LaNi₂Ga₂ in I4/mmm, tetragonal
functional: DFT (r2SCAN)
remark: without LO-TO splitting
ω_max(Γ): 245 1/cm

ZnHg3Se4 in R3m
functional: B3LYP
computed E_g: 0.4 eV

AgCuAl₂ in R3m, rhombohedral
functional: OFR2
atomic volume: 15 Å³/atom

Ge₃Se₄O₂ in P1, triclinic
functional: DD-r²SCANH
computed E_g (direct): 2.781 eV

SnPtS2Se2 in Imm2
functional: hybrid DFT (HSE06)
computed E_g: 1.2 eV

Ag₂HgSnSTe₃ in Cm, monoclinic
functional: DFT (r2SCAN)
ΔE_f: -0.2 eV per atom

Sr3InPO3 in P63/mmc
functional: DFT (PBEsol)
ΔE_f: -1.6 eV per atom

Sn₃SSe₃Te₂ in P3m1, trigonal
functional: r²SCAN+D3(BJ)
lowest zone-center optical phonon frequency (negative if imaginary): 16.92 1/cm

Li₂BaTiO₄ in I4̄2m, tetragonal, [001] axis strained uniaxially by +1.5%
functional: DFT (LDA)
computed E_g (direct): 4.687 eV

Be₃ZnSeTe₃ in Pm, monoclinic
functional: HISS+SOC
lowest zone-center optical phonon frequency (negative if imaginary): 60.86 1/cm

TiTa2VC2 in Pm
functional: DFT (PBEsol)
K_0: 231 GPa

Y₂VPt₃ in R3̄m, rhombohedral
functional: PBEsol+DMFT
computed E_g: 0.0 eV